DFT results

tricarbonyl(1,3-cyclohexadiene)ruthenium adsorbed on W(110), with half a layer of O in threefold hollows (2×1), non-dissociative adsorption, θ = 0.88 nm⁻²; r²SCAN+rVV10 (remark: a bond of the surface opens); shortest Ru-W bond length between adsorbate and surface: 2.90 Å; shortest C-W bond length between adsorbate and surface: 2.10 Å; shortest O-W bond length between adsorbate and surface: 2.16 Å; maximum change in Ru–C bond length upon adsorption: 0.130 Å; maximum change in C–O bond length upon adsorption: 0.125 Å; largest Δd(C-C) on adsorption: -0.022 Å